DFT results

Within r2SCAN+U, monoclinic Fe1 O8 S2 Sr1 in C2/m is found to have a cell volume per atom of 13.4 A^3/atom.

Within HSE06, orthorhombic As1 Li7 Te2 in Cmcm is found to have a computed minimum direct band gap of 2.38 eV.

Within r2SCAN+rVV10, NaHg2TaBr6 in Fm-3m is found to have a magnetic moment of 0.00 Bohr magnetons per atom.

tetragonal Co1 F6 K2 Pt1 in P4/m was studied in r2SCAN linear response, where its magnon bandwidth from linear-response theory equals 243 meV, its Curie-Weiss temperature from linear response equals -430 K and its magnon velocity from linear response equals 41.4 km/s.